crystal	space group	case	functional	remark	isotropic ²⁹Si hyperfine coupling a [MHz]	axial ²⁹Si hyperfine coupling b (A∥ = a + 2b) [MHz]
silicon-I	-	nitrogen interstitial neighboring an oxygen interstitial (N_i–O_i), charge 0, spin 1/2, about Cs symmetry, nucleus: Si with 1 N at 1.72 Å and 2 Si at 2.29 Å, with the most spin	DD-PBE0 on HSE06 geometries	this charge is never the stable one; the isotropic part lacks core polarization	-155	-45.2
4H-SiC	P63mc	Cr on Si's site, 4H polytype, charge +1, spin 1/2, on the hexagonal site of Si, about C1 symmetry, nucleus: Si with 4 C at 1.87 to 1.91 Å, 3.1 Å from the atom with the most spin, the higher in isotropic coupling's size of 2 such	DD-PBE0 on HSE06 geometries	the isotropic part lacks core polarization	-16.5	-2.22
beta-silicon nitride	No. 176	silicon antisite on the nitrogen site neighboring a nitrogen vacancy (Si_N–V_N), charge +1, spin 1/2, on the N site with 3 Si at a mean 1.73 Å and the N site with 3 Si at a mean 1.74 Å, about C1 symmetry, nucleus: Si with 1 N at 1.94 Å and 3 Si at 2.17 to 2.22 Å, part of the defect, 3.6 Å from the atom with the most spin	HSE06 hybrid DFT	the isotropic part lacks core polarization	11.2	1.00
alpha-quartz silica	-	zirconium substitutional on silicon (Zr_Si), charge -1, spin 1/2, about C2 symmetry, nucleus: Si with 4 O at 1.58 to 1.63 Å, 3.21 Å from the atom with the most spin, mean of 2 alike	PBEsol on HSE06 geometries	a lower, rearranged state exists; the isotropic part lacks core polarization	3.65	0.36